Simulation summary

alpha-quartz SiO₂ [P3₂21, trigonal], fluorine–carbon complex (Fᵢ–C_{Si}), net spin moment: 0 μB for charge +1, 1 μB for charge 0; DD-r2SCAN (remark: the same atoms are lower as another defect; it has rearranged away from the named sites); E(+/0) - E_VBM 4.44 eV; E_CBM - E(+/0) 6.14 eV